At the r2SCAN+SOC level, Ge4HfMo (C2/m, #12) shows a cell volume per atom of 16 A^3/atom.